Simulation summary

compound	symmetry	system	theory	result
rhombohedral Bi$_{6}$SeO$_{12}$	R$\bar{3}$, rhombohedral	at 300 kelvin	DFT (r2SCAN)	a-axis lattice thermal conductivity 1.3 W/(m K); lattice thermal conductivity κ$_{l}$ in the b direction 1.3 W/(m K); κ$_{L}$,c 2.3 W/(m K)
orthorhombic IrLaO$_{3}$	Pnma, orthorhombic	at 600 kelvin	DFT (r2SCAN)	intragranular κ$_{lat}$ along the a axis (grain size 100 nm) 3.1 W/(m K); b-axis κ$_{ph}$ within one 100 nm crystallite 2.6 W/(m K); κ$_{L}$ along c in a single 100 nm grain 2.5 W/(m K)